According to r2SCAN, Nb4SiB (P4/mcc) has a plasma energy of 3.58 eV, a Fermi velocity v_F (rms) of 4.06 ×10⁵ m/s, a product of resistivity and mean free path of 16.4 ×10⁻¹⁶ Ω m², a ħω_p,min of 3.16 eV, a maximum plasma frequency of 4.29 eV and a figure of merit ρλ along the optimal transport axis of 11.5 ×10⁻¹⁶ Ω m². According to r2SCAN, V4C2SbAs (P-6m2) has a V_zz at the C nucleus of 0.29 ×10²¹ V/m², an asymmetry parameter of the electric field gradient at C of 0.00, a V_zz at the Sb nucleus of -25.6 ×10²¹ V/m², an asymmetry parameter of the electric field gradient at Sb of 0.00, a Sb quadrupolar coupling magnitude of 337 MHz and a highest Sb NQR frequency of 101 MHz. According to r2SCAN+rVV10, InGaCl4 (Pnma) has a mean In Bader volume of 32.2 Å^3, a mean Ga Bader volume of 10.7 Å^3 and a mean Cl Bader volume of 31.9 Å^3. At the r2SCAN level, Sc7NCl12 (R-3) shows a magnetic polarization J of 0.00 T and an electron spin polarisation at ε_F of 68 %. At the r2SCAN level, ThFe4P12 (Im-3) shows an average Bader charge of Th of 1.99 e, an average Bader charge of Fe of 0.26 e and an average Bader charge of P of -0.25 e. At the HSE06 level, ZnNiMnO4 (P4122) shows a calculated energy band gap of 2.48 eV. According to r2SCAN, EuPdCd (Pnma) has a plasma energy of 3.61 eV, a Fermi velocity v_F (rms) of 4.47 ×10⁵ m/s, a product of resistivity and mean free path of 18.9 ×10⁻¹⁶ Ω m², a ħω_p,min of 3.29 eV, a maximum plasma frequency of 3.98 eV and a figure of merit ρλ along the optimal transport axis of 15.6 ×10⁻¹⁶ Ω m². At the r2SCAN level, Sr2PtGa7 (P-4m2) shows a mean Sr Bader volume of 18.8 Å^3, a mean Pt Bader volume of 26.2 Å^3 and a mean Ga Bader volume of 20.1 Å^3. At the r2SCAN+rVV10 level, CdTe (cadmium telluride) (R-3m) shows an electron effective mass m_n* (density of states) of 0.36 m_0, a conduction band effective density of states N_c at room temperature of 5.4e+18 per cm³, a CB1–CB2 separation of 0.27 eV, a hole effective mass of 0.47 m_0, a density-of-states mass m_d* for holes of 1.5 m_0 and a hole effective density of states (Nv) at room temperature of 4.8e+19 per cm³. Measurements on CdTe (zincblende, F-43m) find a hole mass of 0.66 m_e. At the r2SCAN level, Rh6Zn5Si (Immm) shows a B_0 of 205 GPa. At the r2SCAN level, MgTiIrAl (F-43m) shows an energy separation ΔE to the next valence band of 0.00 eV. According to r2SCAN, Y2RhCuAl4 (Amm2) has a reflectivity (450 nm) of 49 %, a reflectivity (550 nm) of 54 %, a reflectivity (633 nm) of 54 % and a reflectivity (650 nm) of 55 %. According to r2SCAN+rVV10, Sr3InP3 (Pnma) has an average Bader charge of Sr of 1.43 e, an average Bader charge of In of 0.71 e and an average Bader charge of P of -1.66 e. At the r2SCAN level, HfTaC2 (P4/mmm) shows an interband part of Im ε(ω) at a photon energy of 3 eV of 8.3 and an interband part of Im ε(ω) at a photon energy of 5 eV of 11. At the r2SCAN level, BaPt4CuSn2 (R-3m) shows a DOS at the Fermi level (SOC included) of 0.43 per eV per atom. According to r2SCAN, Sr2Ca3Mg3 (Immm) has a single-crystal elastic constant C11 of 26.6 GPa, a single-crystal elastic constant C12 of 11.9 GPa, a single-crystal elastic constant C13 of 19.4 GPa, a single-crystal elastic constant C22 of 36.0 GPa, a single-crystal elastic constant C23 of 10.2 GPa and a single-crystal elastic constant C33 of 25.8 GPa.